First-principles data

As₂Co₂Cs₂O₇ (Cm, no. 8) by PBE+U -> cell volume per atom 20.3 Å³/atom